Simulation summary

r²SCAN run on Mg diffusing along the (10-12)[1-210] STGB of hcp Ru (remark: this method missed its lab check) finished: migration barrier of the Mg_Ru–V_Ru complex in the [1-210] direction = 2.57 eV, migration barrier of the Mg_Ru–V_Ru complex in the [10-1-1] direction = 3.03 eV, magnesium interstitial or interstitialcy migration barrier in the [1-210] direction = 1.22 eV